First-principles data

Task: estimate the DFT-r2SCAN result for interstitial Fe in diamond cubic Si in Fd-3m (charge +1, 3 unpaired electrons) (remark: rough, as its electronic state depends on the k-points).
Answer: Fe–Si distance (8th to 10th nearest Si atoms) 2.79 angstrom and radial spring constant between iron and the 8th to 10th closest silicon atoms 1.0 eV/Å²

Task: estimate the DFT-HSE06 result for C-site Fe in 3C-silicon carbide in F-43m, #216 (neutral, Fe relaxed off the site, like an interstitial beside a vacancy) (remark: from a small supercell, whose images affect the defect strongly).
Answer: Fe–Si distance for the 3 nearest Si atoms among the neighbors of Fe and of its initial site 2.05 angstrom, spring constant for stretching between iron and each of the 3 closest silicon atoms adjacent to it or to its initial position 15.2 eV/Å², Fe–C distance for the 3 nearest C atoms among the neighbors of Fe and of its initial site 2.22 angstrom, spring constant for stretching between iron and each of the 3 closest carbon atoms adjacent to it or to its initial position 3.6 eV/Å², d(Fe–Si) for the 4th closest Si atom among the neighbours of Fe and of its initial site 2.84 angstrom and Fe–Si bond-stretching force constant (4th closest Si atom among the neighbours of Fe and of its original site) -4.0 eV/Å²

Task: estimate the DFT-r2SCAN result for Ge-site Fe in zinc-blende Ge<sub>0.5</sub>Si<sub>0.5</sub> (ordered model, neutral).
Answer: Fe–Si distance to the 4 nearest Si neighbors 2.25 angstrom and radial force constant k<sub>r</sub> between Fe and each of its 4 nearest Si neighbours 8.6 eV/Å²